Calculated properties

crystal  symmetry  theory  result  experiment
tetragonal TaSe4  P4/mcc  PET-OMat-S (machine-learned potential)  elastic modulus C44 26.63 GPa; ν (Hill average) 0.240; polycrystalline longitudinal sound velocity 3.504 km s⁻¹; transverse sound velocity v_t of the polycrystalline aggregate 2.049 km s⁻¹; Debye characteristic temperature from elastic data 238.4 K  -
wurtzite aluminum nitride  -  DFT-LDA  ⟨ε_∞⟩ 4.473; direction-averaged n(0) 2.115; linear birefringence (e-ray index minus o-ray index) 0.051  electronic permittivity 4.6, refractive index 2.2
cubic indium(I) selenide (In2Se)  Pn-3m  SevenNet-0 (machine-learned potential)  volume per atom 58.2 Å³ per atom  -
MgMnW2O8  C2/m  PBE+U  length of lattice vector a 10.53 Å; lattice parameter b 9.687 Å; cell parameter along the c axis 7.252 Å; angle β between the conventional lattice vectors a and c 106.7 degrees  -